We ran r2SCAN on Nb6PdAu [Cmmm] and found that its ε2^inter(0.5 eV) is 91, its ε2^inter(0.75 eV) is 61, its ε2^inter(1 eV) is 58, its ε2^inter(1.25 eV) is 62, its ε2^inter(1.5 eV) is 58 and its ε2^inter(2 eV) is 30.